Compound & Space group & Case & Functional & Electron affinity [eV] \\
\hline
HfP2O6F2 & P-3m1 & freestanding sheet, N = 3 layers & r²SCAN+D3(BJ) & 2.79 \\